Computed values

| Crystal | System | Method | Remark | Result |
|---|---|---|---|---|
| Ge–Si bond cleavage in Ge(SiH3)2F-SiH3 (a cluster model of SiGe) by OH⁻ in aqueous solution | 1 M etchant, 3 more waters treated explicitly, associative channel | PBE0-D3(BJ)/SMD//B3LYP-D4 | this method missed its lab check; the change with temperature is unreliable; ωB97M-V's barriers for Ge and SiGe are far above those from measured etch rates | log10 of the Eyring rate per bond in s⁻¹ (80 °C, 1 mol/L of etchant) -3.2 |
| Si–O bond cleavage in SiF3-OSiH3 (a cluster model of SiO2) by HF2⁻ in aqueous solution | no extra explicit H2O, [etchant] = 1 M, associative mechanism | r2SCAN-D4/SMD//B3LYP-D4 | this method missed its lab check; the change with temperature is unreliable; with so few waters the barrier may be far off | log10 of the Eyring rate per bond in s⁻¹ (80 °C, 1 mol/L of etchant) 4.6 |
| neutral hydrolysis in water of the Zr–O bond in the Zr silicate cluster model ZrF3–OSi(OH)3 | model with 3 extra explicit waters, bond hydrolysis in pure water | ωB97M-V/C-PCM//B3LYP-D4 | this method missed its lab check; the change with temperature is unreliable; the metal has fewer neighbors than in many solids, so may react far more easily than its film; the metal may hold too few waters; ωB97M-V's barriers on metals are below measured ones; forms with a further bridge, which can be much lower, were left out | log10 of the Eyring rate per bond in s⁻¹ (80 °C, in pure water) 3.2; log10 of the Eyring rate per bond in s⁻¹ (160 °C, in pure water) 4.9 |
| aqueous cleavage of the Ti-N bond of Ti(NH2)3-NHTi(NH2)3 (a cluster model of a nitrogen-rich nitride of Ti) by HF with H3O⁺ | microsolvated by 3 additional H2O, c(preassociated etchant) = 1 mol/L, entering ligand first adds to the metal center | r2SCAN-D4/SMD//B3LYP-D4 | this method missed its lab check; the change with temperature is unreliable; the metal has fewer neighbors than in many solids, so may react far more easily than its film; the metal may hold too few waters; ωB97M-V's barriers on metals are below measured ones; forms with a further bridge, which can be much lower, were left out | log10 of the Eyring rate per bond in s⁻¹ (80 °C, 1 mol/L of preassociated etchant) 6.3 |
| neutral aqueous hydrolysis of AlCl2(H2O)–PH2 (a cluster mimicking AlP) at the Al–P bond | model with 3 extra explicit waters, bond hydrolysis in pure water | r2SCAN-D4/SMD//B3LYP-D4 | this method missed its lab check; the change with temperature is unreliable; the metal has fewer neighbors than in many solids, so may react far more easily than its film; the metal may hold too few waters; ωB97M-V's barriers on metals are below measured ones | log10 of the Eyring rate per bond in s⁻¹ (80 °C, in pure water) 9.4; log10 of the Eyring rate per bond in s⁻¹ (160 °C, in pure water) 9.3 |